First-principles data

PBEsol at r2SCAN's lattice run on bixbyite In2O3 in Ia-3, N on O's site, charge +3, C1 symmetry finished: bond length N-O (at the defect) = 1.270 Å